Q: What does HSE06+D3 give for CS2 in Pbcn, No. 60 (remark: doubtful)?
A: The electron effective mass is 1.52 m_e.

Q: What does r²SCAN give for Mg2TiSiN4 in Pmc2_1, No. 26?
A: The electron effective mass is 3.18 m_e.

Q: What does PBEsol give for ScAg2BiS4 in P2/m, No. 10 (remark: doubtful)?
A: The electron effective mass is 0.23 m_e.

Q: What does r²SCAN give for SrWF6 in C2/m, No. 12 (remark: doubtful: it relaxed to a cell whose proportions differ from the given one's by over 8%)?
A: The electron effective mass is 8.68 m_e.

Q: What does r²SCAN give for ScGeNO2 in Imma?
A: The electron effective mass is 0.90 m_e.

Task: estimate the HSE06 result for Sc2Se2Te in Immm, No. 71.
Answer: electron effective mass 0.52 m_e

Task: estimate the r²SCAN+D3(BJ) result for C10H5ClO3 in P-1, No. 2.
Answer: electron effective mass 6.58 m_e

Task: estimate the PBEsol result for RbKSe5 in Cm.
Answer: electron effective mass 0.31 m_e

Q: What does LDA give for RbLiH2Br2Cl2 in C2, No. 5 (-1.2% uniaxial strain along [010])?
A: The electron effective mass is 0.38 m_e.

Q: What does LDA give for CsKCa2Sb2 in P4mm, No. 99?
A: The electron effective mass is 0.22 m_e.

Task: estimate the mTASK result for Hg3ZnSe3Te in Pmm2, No. 25 (remark: doubtful: the gap is so narrow that the bands may be inverted).
Answer: electron effective mass 0.03 m_e

Q: What does AK13 give for Ga7AlTe2Se6 in P3m1 (+2% uniaxial strain along [1-100])?
A: The electron effective mass is 0.59 m_e.